Relaxed structures from a DFT study of the reaction O-H* + ZnEt2 → O-ZnEt* + C2H6 (first ligand exchange) on AlN(10-10), with one OH on each top Al and one H on each top N

They can include metastable forms, forms that only their symmetry keeps from distorting, and reference structures, such as a clean host or a free molecule. Many lattices were held, and may come from another functional. Learned potentials proposed many of the starting structures, and made any amorphous part.

A slab (48 Al, 4 C, 34 H, 48 N, 12 O and 1 Zn atoms), relaxed in r2SCAN+rVV10 with the first 66 atoms held:
147
Lattice="10.556 0 0 -4.6852 8.7729 0 0 0 30" pbc="T T F"
H 3.759 1.331 6
H 6.495 2.793 6.001
H -1.322 4.256 6
H 1.415 5.717 6.001
H 4.154 7.18 6
H -3.665 8.642 6.001
O 1.744 0.235 6.521
O 4.482 1.697 6.521
O 7.219 3.159 6.521
O -0.599 4.622 6.521
O 2.139 6.083 6.521
O 4.877 7.546 6.521
H 8.129 1.276 7.295
H 0.311 2.738 7.295
H 3.048 4.2 7.295
H 5.787 5.662 7.295
H -2.032 7.125 7.295
H 0.706 8.587 7.295
Al 1.382 0.71 8.15
N 8.305 0.917 8.241
Al 4.12 2.172 8.15
N 0.487 2.38 8.241
Al 6.857 3.634 8.15
N 3.225 3.842 8.241
Al -0.961 5.096 8.15
N 5.963 5.304 8.241
Al 1.777 6.558 8.15
N -1.856 6.766 8.241
Al 4.515 8.02 8.15
N 0.882 8.228 8.241
Al 6.636 0.75 9.088
N 3.014 0.944 9.072
Al -1.182 2.212 9.088
N 5.751 2.406 9.072
Al 1.556 3.675 9.088
N 8.489 3.868 9.072
Al 4.293 5.137 9.088
N 0.671 5.33 9.072
Al -3.525 6.599 9.088
N 3.409 6.792 9.072
Al -0.787 8.061 9.088
N -4.409 8.254 9.072
N 6.924 0.212 10.868
Al 2.738 1.462 10.861
N -0.894 1.675 10.868
Al 5.475 2.924 10.861
N 1.844 3.137 10.868
Al -2.343 4.386 10.861
N 4.582 4.599 10.868
Al 0.395 5.848 10.861
N -3.237 6.061 10.868
Al 3.133 7.31 10.861
N -0.499 7.523 10.868
Al -4.685 8.772 10.861
Al 5.278 0 11.768
N 1.645 0.212 11.762
Al 8.015 1.463 11.768
N 4.383 1.674 11.762
Al 0.197 2.925 11.768
N 7.121 3.137 11.762
Al 2.935 4.387 11.768
N -0.697 4.599 11.762
Al 5.673 5.849 11.768
N 2.041 6.061 11.762
Al -2.145 7.311 11.768
N 4.778 7.523 11.762
Al 1.367 0.732 13.55
N 8.29 0.943 13.559
Al 4.107 2.194 13.551
N 0.477 2.406 13.553
Al 6.842 3.655 13.551
N 3.215 3.869 13.555
Al -0.974 5.119 13.55
N 5.947 5.329 13.556
Al 1.764 6.581 13.552
N -1.87 6.791 13.552
Al 4.5 8.043 13.552
N 0.873 8.256 13.56
N 3.014 0.944 14.446
Al -1.17 2.196 14.447
N -2.066 3.868 14.446
N 0.674 5.329 14.448
Al -0.779 8.041 14.448
N 6.147 8.253 14.448
Al 6.648 0.73 14.469
N 5.752 2.403 14.454
Al 1.569 3.656 14.452
Al 4.302 5.12 14.458
Al 7.04 6.579 14.453
N 3.407 6.797 14.459
Al -0.008 0.019 16.227
Al 2.727 1.482 16.226
N -0.884 1.679 16.226
Al 5.461 2.949 16.231
N 1.847 3.14 16.238
Al 8.2 4.41 16.224
N 4.575 4.601 16.241
Al 0.383 5.869 16.227
N 7.313 6.06 16.236
Al 3.124 7.33 16.244
N -0.504 7.519 16.225
N 6.925 0.217 16.277
N 1.663 0.185 17.072
N 4.394 1.653 17.076
Al 0.212 2.909 17.146
N 7.133 3.116 17.07
N -0.684 4.573 17.07
N 2.049 6.041 17.088
N 4.796 7.499 17.083
Al 8.043 1.464 17.156
Al 2.944 4.366 17.168
Al 5.683 5.822 17.165
Al -2.137 7.282 17.16
Al 0.577 8.747 17.161
H 1.47 0.524 18.023
H 4.183 2.008 18.019
H 6.939 3.47 18.018
H -0.891 4.92 18.016
H 1.86 6.368 18.044
H 4.622 7.824 18.043
O 8.467 1.055 18.801
O 0.4 2.329 18.776
O 3.117 3.775 18.789
O 5.855 5.214 18.776
O -1.969 6.689 18.78
O 0.66 8.127 18.781
H 9.324 1.431 19.084
H 1.103 2.715 19.314
H 3.813 4.166 19.333
H -1.24 7.075 19.282
H 6.498 5.64 19.355
H 0.783 8.748 19.514
H 5.893 2.12 19.685
H 5.739 8.239 19.987
H 3.69 6.742 20.206
Zn 7.426 0.272 20.594
C 6.06 1.7 20.691
H 4.075 0.766 20.882
C 5.402 7.835 20.95
C 3.902 7.518 20.959
H 6.611 2.501 21.209
H 6.021 6.951 21.154
C 4.714 1.496 21.396
H 4.133 2.424 21.464
H 5.668 8.584 21.703
H 3.63 7.062 21.918
H 4.848 1.121 22.415

A slab (48 Al, 4 C, 34 H, 48 N, 12 O and 1 Zn atoms), relaxed in r2SCAN+rVV10 with the first 66 atoms held:
147
Lattice="10.556 0 0 -4.6852 8.7729 0 0 0 30" pbc="T T F"
H 3.759 1.331 6
H 6.495 2.793 6.001
H -1.322 4.256 6
H 1.415 5.717 6.001
H 4.154 7.18 6
H -3.665 8.642 6.001
O 1.744 0.235 6.521
O 4.482 1.697 6.521
O 7.219 3.159 6.521
O -0.599 4.622 6.521
O 2.139 6.083 6.521
O 4.877 7.546 6.521
H 8.129 1.276 7.295
H 0.311 2.738 7.295
H 3.048 4.2 7.295
H 5.787 5.662 7.295
H -2.032 7.125 7.295
H 0.706 8.587 7.295
Al 1.382 0.71 8.15
N 8.305 0.917 8.241
Al 4.12 2.172 8.15
N 0.487 2.38 8.241
Al 6.857 3.634 8.15
N 3.225 3.842 8.241
Al -0.961 5.096 8.15
N 5.963 5.304 8.241
Al 1.777 6.558 8.15
N -1.856 6.766 8.241
Al 4.515 8.02 8.15
N 0.882 8.228 8.241
Al 6.636 0.75 9.088
N 3.014 0.944 9.072
Al -1.182 2.212 9.088
N 5.751 2.406 9.072
Al 1.556 3.675 9.088
N 8.489 3.868 9.072
Al 4.293 5.137 9.088
N 0.671 5.33 9.072
Al -3.525 6.599 9.088
N 3.409 6.792 9.072
Al -0.787 8.061 9.088
N -4.409 8.254 9.072
N 6.924 0.212 10.868
Al 2.738 1.462 10.861
N -0.894 1.675 10.868
Al 5.475 2.924 10.861
N 1.844 3.137 10.868
Al -2.343 4.386 10.861
N 4.582 4.599 10.868
Al 0.395 5.848 10.861
N -3.237 6.061 10.868
Al 3.133 7.31 10.861
N -0.499 7.523 10.868
Al -4.685 8.772 10.861
Al 5.278 0 11.768
N 1.645 0.212 11.762
Al 8.015 1.463 11.768
N 4.383 1.674 11.762
Al 0.197 2.925 11.768
N 7.121 3.137 11.762
Al 2.935 4.387 11.768
N -0.697 4.599 11.762
Al 5.673 5.849 11.768
N 2.041 6.061 11.762
Al -2.145 7.311 11.768
N 4.778 7.523 11.762
Al -0.974 5.12 13.55
Al 4.5 8.043 13.55
Al 1.369 0.732 13.551
N 8.292 0.944 13.555
Al 4.105 2.194 13.551
N 0.475 2.405 13.556
Al 6.842 3.656 13.552
N 3.212 3.868 13.558
N 5.95 5.331 13.557
Al 1.763 6.58 13.55
N -1.867 6.794 13.555
N 0.871 8.254 13.554
N -2.066 3.868 14.448
N 0.672 5.328 14.447
N 3.411 6.792 14.448
N -4.409 8.255 14.448
Al 6.644 0.731 14.456
N 3.014 0.946 14.451
Al -1.172 2.194 14.452
N 5.75 2.406 14.45
Al 1.566 3.654 14.459
Al 4.304 5.117 14.458
Al -3.512 6.582 14.455
Al -0.774 8.046 14.457
Al -0.009 0.022 16.224
N 6.925 0.217 16.24
Al 2.732 1.479 16.234
N -0.896 1.676 16.24
Al 5.458 2.94 16.232
N 1.841 3.134 16.25
Al -2.352 4.412 16.224
N 4.58 4.599 16.246
Al 0.382 5.876 16.223
N -3.233 6.066 16.241
Al 3.117 7.334 16.224
N -0.495 7.531 16.237
N 1.657 0.186 17.076
Al 8.017 1.451 17.137
N 4.398 1.647 17.084
N 7.133 3.118 17.071
N -0.682 4.576 17.072
N 2.054 6.036 17.063
N 4.792 7.499 17.07
Al 0.203 2.905 17.162
Al 2.941 4.368 17.166
Al 5.687 5.827 17.158
Al -2.125 7.292 17.161
Al 0.611 8.743 17.207
H 1.461 0.523 18.027
H 4.204 1.989 18.034
H 6.943 3.463 18.02
H -0.884 4.931 18.017
H 1.827 6.396 18.002
H 4.624 7.821 18.029
O 8.253 0.944 18.801
O 0.338 2.312 18.793
O 3.117 3.818 18.801
O 5.893 5.289 18.795
O -1.903 6.741 18.792
O 0.879 8.21 18.805
H 9.05 1.289 19.235
H 3.818 4.218 19.33
H 6.611 5.686 19.305
H -1.152 7.137 19.257
H 1.019 2.7 19.355
H 5.638 2.742 19.825
Zn 2.284 8.343 19.957
H 5.324 7.716 20.341
H 4.925 1.53 20.892
C 5.56 2.42 20.868
H 9.732 0.446 21.221
H 6.566 2.127 21.192
C 4.892 8.135 21.259
C 3.415 7.766 21.417
H 3.976 3.788 21.457
H 3.312 6.678 21.515
C 5.001 3.535 21.743
H 5.602 4.443 21.659
H 5.501 7.759 22.09
H 3.023 8.181 22.354
H 4.98 3.242 22.796

A slab (48 Al, 4 C, 34 H, 48 N, 12 O and 1 Zn atoms), relaxed in r2SCAN+rVV10 with the first 66 atoms held:
147
Lattice="10.556 0 0 -4.6852 8.7729 0 0 0 30" pbc="T T F"
H 3.759 1.331 6
H 6.495 2.793 6.001
H -1.322 4.256 6
H 1.415 5.717 6.001
H 4.154 7.18 6
H -3.665 8.642 6.001
O 1.744 0.235 6.521
O 4.482 1.697 6.521
O 7.219 3.159 6.521
O -0.599 4.622 6.521
O 2.139 6.083 6.521
O 4.877 7.546 6.521
H 8.129 1.276 7.295
H 0.311 2.738 7.295
H 3.049 4.2 7.295
H 5.787 5.662 7.295
H -2.032 7.125 7.295
H 0.706 8.587 7.295
Al 1.382 0.71 8.15
N 8.305 0.917 8.241
Al 4.12 2.172 8.15
N 0.487 2.38 8.241
Al 6.857 3.634 8.15
N 3.225 3.842 8.241
Al -0.961 5.096 8.15
N 5.963 5.304 8.241
Al 1.777 6.558 8.15
N -1.856 6.766 8.241
Al 4.515 8.021 8.15
N 0.882 8.228 8.241
Al 6.636 0.75 9.088
N 3.014 0.944 9.072
Al -1.182 2.212 9.088
N 5.751 2.406 9.072
Al 1.556 3.675 9.088
N 8.489 3.868 9.072
Al 4.293 5.137 9.088
N 0.671 5.33 9.072
Al -3.525 6.599 9.088
N 3.409 6.792 9.072
Al -0.787 8.061 9.088
N -4.409 8.254 9.072
Al 0 -0.001 10.861
N 6.924 0.212 10.868
Al 2.738 1.462 10.861
N -0.894 1.675 10.868
Al 5.475 2.924 10.861
N 1.844 3.137 10.868
Al -2.343 4.386 10.861
N 4.582 4.599 10.868
Al 0.395 5.848 10.861
N -3.237 6.061 10.868
Al 3.133 7.31 10.861
N -0.499 7.523 10.868
Al 5.278 0.001 11.768
N 1.645 0.212 11.762
Al 8.015 1.463 11.768
N 4.383 1.675 11.762
Al 0.197 2.925 11.768
N 7.121 3.137 11.762
Al 2.935 4.387 11.768
N -0.697 4.599 11.762
Al 5.673 5.849 11.768
N 2.041 6.061 11.762
Al -2.145 7.311 11.768
N 4.778 7.523 11.762
Al 4.106 2.195 13.548
Al 1.763 6.58 13.549
Al 1.367 0.731 13.552
N 8.296 0.945 13.558
N 0.472 2.404 13.559
Al 6.845 3.657 13.551
N 3.212 3.867 13.552
Al -0.975 5.117 13.551
N 5.954 5.332 13.558
N -1.872 6.79 13.558
Al 4.503 8.043 13.553
N 0.87 8.253 13.55
Al 6.646 0.73 14.448
N 3.015 0.944 14.445
N 5.753 2.405 14.444
Al 4.303 5.119 14.448
N 0.672 5.328 14.446
N 3.41 6.791 14.447
Al -0.776 8.043 14.447
Al -1.171 2.193 14.468
Al 1.567 3.655 14.452
N -2.066 3.869 14.455
Al -3.514 6.581 14.465
N -4.409 8.256 14.46
Al 10.543 0.022 16.243
N 6.921 0.207 16.227
Al 2.732 1.484 16.223
Al 5.465 2.947 16.222
N 1.848 3.137 16.235
Al -2.353 4.404 16.235
N 4.58 4.601 16.228
Al 0.383 5.87 16.224
Al 3.121 7.329 16.227
N -0.499 7.525 16.226
N -0.897 1.678 16.268
N -3.237 6.063 16.265
N 1.664 0.194 17.077
N 4.402 1.649 17.067
N 7.132 3.112 17.073
N -0.684 4.577 17.075
N 2.053 6.031 17.071
N 4.788 7.497 17.08
Al 8.005 1.435 17.165
Al 0.222 2.917 17.17
Al 2.952 4.366 17.154
Al 5.674 5.827 17.159
Al -2.125 7.3 17.156
Al 0.603 8.749 17.151
H 1.497 0.542 18.031
H 4.224 2.003 18.016
H 6.947 3.463 18.022
H -0.872 4.921 18.026
H 1.857 6.379 18.018
H 4.605 7.83 18.037
O 8.075 0.779 18.764
O 0.694 2.504 18.787
O 3.369 3.91 18.78
O 5.935 5.272 18.79
O -1.81 6.788 18.791
O 0.751 8.154 18.777
H 5.156 4.866 19.205
H -1.037 7.208 19.205
H 2.652 3.536 19.307
H 1.475 8.539 19.288
H 8.62 3.473 19.435
H 8.355 1.268 19.543
H 0.08 2.524 19.528
H -4.26 8.383 19.574
H 4.92 7.554 20.293
C 8.387 3.862 20.441
Zn -3.002 5.674 20.39
C 5.849 8.086 20.53
H 6.512 2.739 20.626
H 10.244 0.249 21.037
H -1.206 3.925 20.969
C 7.447 2.895 21.18
H 7.869 1.899 21.385
C -3.755 7.22 21.354
H -2.907 7.831 21.692
H 7.161 3.302 22.155
H 6.296 6.897 22.273

A slab (48 Al, 4 C, 34 H, 48 N, 12 O and 1 Zn atoms), relaxed in r2SCAN+rVV10 with the first 66 atoms held:
147
Lattice="10.556 0 0 -4.6852 8.7729 0 0 0 30" pbc="T T F"
H 3.759 1.331 6
H 6.495 2.793 6.001
H -1.322 4.256 6
H 1.415 5.717 6.001
H 4.154 7.18 6
H -3.665 8.642 6.001
O 1.744 0.235 6.521
O 4.482 1.697 6.521
O 7.219 3.159 6.521
O -0.599 4.622 6.521
O 2.139 6.083 6.521
O 4.877 7.546 6.521
H 8.129 1.276 7.295
H 0.311 2.738 7.295
H 3.049 4.2 7.295
H 5.787 5.662 7.295
H -2.032 7.125 7.295
H 0.706 8.587 7.295
Al 1.382 0.71 8.15
N 8.305 0.917 8.241
Al 4.12 2.172 8.15
N 0.487 2.38 8.241
Al 6.857 3.634 8.15
N 3.225 3.842 8.241
Al -0.961 5.096 8.15
N 5.963 5.304 8.241
Al 1.777 6.558 8.15
N -1.856 6.766 8.241
Al 4.515 8.021 8.15
N 0.882 8.228 8.241
Al 6.636 0.75 9.088
N 3.014 0.944 9.072
Al -1.182 2.212 9.088
N 5.751 2.406 9.072
Al 1.556 3.675 9.088
N 8.489 3.868 9.072
Al 4.293 5.137 9.088
N 0.671 5.33 9.072
Al -3.525 6.599 9.088
N 3.409 6.792 9.072
Al -0.787 8.061 9.088
N -4.409 8.254 9.072
Al 0 -0.001 10.861
N 6.924 0.212 10.868
Al 2.738 1.462 10.861
N -0.894 1.675 10.868
Al 5.475 2.924 10.861
N 1.844 3.137 10.868
Al -2.343 4.386 10.861
N 4.582 4.599 10.868
Al 0.395 5.848 10.861
N -3.237 6.061 10.868
Al 3.133 7.31 10.861
N -0.499 7.523 10.868
Al 5.278 0.001 11.768
N 1.645 0.212 11.762
Al 8.015 1.463 11.768
N 4.383 1.675 11.762
Al 0.197 2.925 11.768
N 7.121 3.137 11.762
Al 2.935 4.387 11.768
N -0.697 4.599 11.762
Al 5.673 5.849 11.768
N 2.041 6.061 11.762
Al -2.145 7.311 11.768
N 4.778 7.523 11.762
Al 4.106 2.194 13.549
Al 1.763 6.581 13.547
Al 1.367 0.732 13.553
N 8.296 0.946 13.559
N 0.471 2.404 13.559
Al 6.845 3.657 13.551
N 3.213 3.867 13.552
Al -0.976 5.117 13.551
N 5.953 5.332 13.558
N -1.872 6.791 13.558
Al 4.502 8.044 13.552
N 0.87 8.254 13.551
Al 6.646 0.732 14.45
N 3.014 0.944 14.447
N 5.753 2.406 14.446
Al 4.303 5.119 14.448
N 0.673 5.329 14.443
N 3.409 6.792 14.445
Al -0.777 8.044 14.447
Al -1.171 2.193 14.469
Al 1.567 3.656 14.451
N -2.066 3.868 14.455
Al -3.515 6.581 14.464
N -4.409 8.256 14.46
Al -0.012 0.021 16.243
N 6.92 0.211 16.231
Al 2.728 1.485 16.228
Al 5.464 2.946 16.223
N 1.846 3.14 16.234
Al -2.353 4.407 16.234
N 4.581 4.601 16.228
Al 0.385 5.868 16.219
Al 3.117 7.331 16.223
N -0.498 7.523 16.225
N 9.658 1.677 16.271
N 7.317 6.062 16.262
N 1.665 0.187 17.077
N 4.401 1.649 17.07
N 7.131 3.116 17.074
N -0.681 4.575 17.07
N 2.053 6.032 17.068
N 4.782 7.5 17.073
Al 8.004 1.439 17.168
Al 0.222 2.913 17.173
Al 2.952 4.367 17.153
Al 5.67 5.831 17.158
Al -2.124 7.296 17.155
Al 0.6 8.748 17.152
H 1.502 0.517 18.037
H 4.22 2.005 18.018
H 6.952 3.462 18.026
H -0.862 4.936 18.017
H 1.856 6.379 18.016
H 4.598 7.82 18.033
O 8.081 0.808 18.78
O 0.71 2.528 18.786
O 3.36 3.907 18.778
O 5.915 5.317 18.803
O -1.81 6.769 18.786
O 0.752 8.148 18.776
H 5.152 4.873 19.208
H -1.027 7.167 19.2
H 2.637 3.534 19.299
H 1.471 8.531 19.295
H 0.2 2.102 19.479
H -1.924 3.854 19.546
H 5.896 8.528 19.474
H 8.347 1.299 19.561
H 7.134 3.227 20.24
Zn -3.409 6.446 20.43
C 8.115 3.648 20.493
C -4.263 8.235 20.458
H 1.207 0.199 20.69
H 8.69 2.851 20.997
H 4.33 7.674 21.245
C -2.575 4.91 21.343
C 5.169 8.329 21.502
H 9.442 0.567 21.629
H -1.576 5.232 21.668
H 7.444 4.666 22.268
H 5.52 8.015 22.49

A slab (48 Al, 4 C, 34 H, 48 N, 12 O and 1 Zn atoms), relaxed in r2SCAN+rVV10 with the first 66 atoms held:
147
Lattice="10.556 0 0 -4.6852 8.7729 0 0 0 30" pbc="T T F"
H 3.759 1.331 6
H 6.495 2.793 6.001
H -1.322 4.256 6
H 1.415 5.717 6.001
H 4.154 7.18 6
H -3.665 8.642 6.001
O 1.744 0.235 6.521
O 4.482 1.697 6.521
O 7.219 3.159 6.521
O -0.599 4.622 6.521
O 2.139 6.083 6.521
O 4.877 7.546 6.521
H 8.129 1.276 7.295
H 0.311 2.738 7.295
H 3.049 4.2 7.295
H 5.787 5.662 7.295
H -2.032 7.125 7.295
H 0.706 8.587 7.295
Al 1.382 0.71 8.15
N 8.305 0.917 8.241
Al 4.12 2.172 8.15
N 0.487 2.38 8.241
Al 6.857 3.634 8.15
N 3.225 3.842 8.241
Al -0.961 5.096 8.15
N 5.963 5.304 8.241
Al 1.777 6.558 8.15
N -1.856 6.766 8.241
Al 4.515 8.021 8.15
N 0.882 8.228 8.241
Al 6.636 0.75 9.088
N 3.014 0.944 9.072
Al -1.182 2.212 9.088
N 5.751 2.406 9.072
Al 1.556 3.675 9.088
N 8.489 3.868 9.072
Al 4.293 5.137 9.088
N 0.671 5.33 9.072
Al -3.525 6.599 9.088
N 3.409 6.792 9.072
Al -0.787 8.061 9.088
N -4.409 8.254 9.072
Al 0 -0.001 10.861
N 6.924 0.212 10.868
Al 2.738 1.462 10.861
N -0.894 1.675 10.868
Al 5.475 2.924 10.861
N 1.844 3.137 10.868
Al -2.343 4.386 10.861
N 4.582 4.599 10.868
Al 0.395 5.848 10.861
N -3.237 6.061 10.868
Al 3.133 7.31 10.861
N -0.499 7.523 10.868
Al 5.278 0.001 11.768
N 1.645 0.212 11.762
Al 8.015 1.463 11.768
N 4.383 1.675 11.762
Al 0.197 2.925 11.768
N 7.121 3.137 11.762
Al 2.935 4.387 11.768
N -0.697 4.599 11.762
Al 5.673 5.849 11.768
N 2.041 6.061 11.762
Al -2.145 7.311 11.768
N 4.778 7.523 11.762
Al 6.844 3.656 13.549
Al 1.37 0.733 13.553
N 8.294 0.943 13.552
Al 4.104 2.193 13.553
N 0.478 2.407 13.558
N 3.209 3.866 13.558
Al -0.973 5.118 13.551
N 5.948 5.328 13.551
Al 1.763 6.58 13.55
N -1.865 6.794 13.558
Al 4.501 8.043 13.55
N 0.867 8.253 13.558
Al 6.648 0.734 14.448
N 5.752 2.406 14.448
N -2.064 3.866 14.444
Al 7.037 6.581 14.443
N 3.41 6.791 14.446
N -4.408 8.257 14.45
N 3.014 0.944 14.463
Al -1.17 2.192 14.452
Al 1.567 3.655 14.466
Al 4.304 5.117 14.452
N 0.672 5.331 14.453
Al -0.776 8.042 14.466
Al -0.011 0.02 16.233
N 6.928 0.216 16.226
Al 2.727 1.483 16.247
N -0.892 1.674 16.236
Al 5.468 2.944 16.228
Al -2.354 4.41 16.22
N 4.581 4.597 16.235
Al 0.387 5.868 16.233
N 7.31 6.06 16.217
Al 3.121 7.332 16.223
N 1.842 3.139 16.263
N -0.501 7.525 16.266
N 1.655 0.189 17.094
N 4.403 1.651 17.082
N 7.141 3.112 17.07
N -0.686 4.579 17.071
Al 5.685 5.827 17.149
N 2.055 6.036 17.074
Al -2.153 7.283 17.149
N 4.79 7.494 17.071
Al 8.029 1.44 17.155
Al 0.193 2.909 17.168
Al 2.956 4.374 17.17
Al 0.616 8.761 17.159
H 4.234 1.994 18.037
H 6.961 3.468 18.018
H -0.882 4.942 18.014
H 1.867 6.392 18.021
H 4.595 7.836 18.021
H 1.483 0.507 18.057
O 8.185 0.842 18.78
O 0.331 2.326 18.791
O 3.433 3.957 18.785
O 6.087 5.36 18.775
O -1.934 6.665 18.757
O 0.953 8.236 18.783
H -2.724 6.252 19.148
H 1.732 8.646 19.195
H 8.899 1.212 19.313
H 5.366 4.985 19.298
H 2.817 3.786 19.502
H 0.341 2.883 19.574
H 0.814 5.348 19.717
H 3.196 0.889 19.798
H -1.413 4.376 20.411
Zn -0.511 7.41 20.402
H -3.518 8.247 20.405
C 3.171 0.301 20.733
C 0.354 5.651 20.676
C 1.711 0.077 21.144
C -0.618 4.562 21.146
H 1.143 1.009 21.265
H -0.141 3.592 21.364
H 1.191 5.726 21.383
H 3.668 0.936 21.477
H -1.125 4.85 22.073
H -3.044 8.309 22.094

A slab (48 Al, 4 C, 34 H, 48 N, 12 O and 1 Zn atoms), relaxed in r2SCAN+rVV10 with the first 66 atoms held:
147
Lattice="10.556 0 0 -4.6852 8.7729 0 0 0 30" pbc="T T F"
H 3.759 1.331 6
H 6.495 2.793 6.001
H -1.322 4.256 6
H 1.415 5.717 6.001
H 4.154 7.18 6
H -3.665 8.642 6.001
O 1.744 0.235 6.521
O 4.482 1.697 6.521
O 7.219 3.159 6.521
O -0.599 4.622 6.521
O 2.139 6.083 6.521
O 4.877 7.546 6.521
H 8.129 1.276 7.295
H 0.311 2.738 7.295
H 3.048 4.2 7.295
H 5.787 5.662 7.295
H -2.032 7.125 7.295
H 0.706 8.587 7.295
Al 1.382 0.71 8.15
N 8.305 0.917 8.241
Al 4.12 2.172 8.15
N 0.487 2.38 8.241
Al 6.857 3.634 8.15
N 3.225 3.842 8.241
Al -0.961 5.096 8.15
N 5.963 5.304 8.241
Al 1.777 6.558 8.15
N -1.856 6.766 8.241
Al 4.515 8.02 8.15
N 0.882 8.228 8.241
Al 6.636 0.75 9.088
N 3.014 0.944 9.072
Al -1.182 2.212 9.088
N 5.751 2.406 9.072
Al 1.556 3.675 9.088
N 8.489 3.868 9.072
Al 4.293 5.137 9.088
N 0.671 5.33 9.072
Al -3.525 6.599 9.088
N 3.409 6.792 9.072
Al -0.787 8.061 9.088
N -4.409 8.254 9.072
N 6.924 0.212 10.868
Al 2.738 1.462 10.861
N -0.894 1.675 10.868
Al 5.475 2.924 10.861
N 1.844 3.137 10.868
Al -2.343 4.386 10.861
N 4.582 4.599 10.868
Al 0.395 5.848 10.861
N -3.237 6.061 10.868
Al 3.133 7.31 10.861
N -0.499 7.523 10.868
Al -4.685 8.772 10.861
Al 5.278 0 11.768
N 1.645 0.212 11.762
Al 8.015 1.463 11.768
N 4.383 1.674 11.762
Al 0.197 2.925 11.768
N 7.121 3.137 11.762
Al 2.935 4.387 11.768
N -0.697 4.599 11.762
Al 5.673 5.849 11.768
N 2.041 6.061 11.762
Al -2.145 7.311 11.768
N 4.778 7.523 11.762
Al 4.5 8.043 13.549
Al 1.369 0.732 13.551
N 8.294 0.944 13.554
Al 4.105 2.193 13.55
N 0.475 2.406 13.555
Al 6.845 3.657 13.55
N 3.21 3.867 13.555
Al -0.974 5.12 13.552
N 5.951 5.33 13.553
Al 1.762 6.581 13.552
N -1.865 6.794 13.56
N 0.867 8.253 13.56
N 5.753 2.405 14.444
N 3.409 6.792 14.449
N 6.146 8.254 14.446
Al 6.647 0.733 14.451
N 3.015 0.94 14.451
Al -1.171 2.195 14.453
Al 1.564 3.657 14.455
N -2.064 3.868 14.45
Al 4.304 5.119 14.45
N 0.67 5.334 14.458
Al -3.514 6.58 14.453
Al -0.775 8.041 14.469
Al 10.543 0.021 16.223
N 6.929 0.215 16.233
Al 2.726 1.486 16.228
N -0.894 1.678 16.239
Al 5.463 2.947 16.222
N 1.838 3.138 16.238
Al -2.354 4.409 16.229
N 4.581 4.601 16.231
Al 0.386 5.868 16.243
N -3.235 6.063 16.234
Al 3.124 7.33 16.228
N -0.498 7.527 16.275
N 1.654 0.194 17.072
Al 8.026 1.447 17.149
N 4.398 1.652 17.066
N 7.134 3.113 17.069
N -0.686 4.578 17.088
N 2.059 6.036 17.082
N 4.796 7.496 17.072
Al 0.207 2.903 17.167
Al 2.949 4.36 17.152
Al 5.684 5.821 17.16
Al -2.154 7.293 17.172
Al 0.613 8.769 17.166
H 1.436 0.554 18.011
H 4.199 2.012 18.01
H 6.924 3.462 18.013
H -0.872 4.906 18.045
H 1.885 6.352 18.045
H 4.602 7.835 18.023
O 3.142 3.735 18.749
O 8.198 0.867 18.781
O 0.37 2.31 18.788
O 5.881 5.231 18.777
O -2.037 6.698 18.796
O 0.992 8.347 18.824
H 1.842 8.734 19.113
H 8.897 1.253 19.323
H 1.074 2.682 19.334
H 6.608 5.63 19.272
H 3.748 4.179 19.353
H 2.953 0.912 19.51
H -1.87 7.256 19.57
H 3.235 6.856 19.814
H 1.386 5.122 20.028
C 3.293 1.056 20.542
H 4.242 1.599 20.473
Zn 0.205 7.303 20.67
C 1.535 5.879 20.811
C 2.983 6.383 20.772
H 3.725 5.589 20.934
H 2.57 1.733 21.016
C -1.236 8.502 21.28
H -2.212 8 21.368
H 3.171 7.141 21.54
H 1.361 5.345 21.754
H -0.961 8.7 22.326
